Within r2SCAN+rVV10, Co at an interstitial site (Coᵢ) in As₂Se₃ (arsenic triselenide) [C2/m, monoclinic] is found to have a distance from the Co atom to its nearest neighbour, As (charge +3) of 2.31 Å, a distance from the Co atom to its nearest neighbour, As (charge +1) of 2.35 Å and a distance from the Co atom to its nearest neighbour, As (charge 0) of 2.22 Å.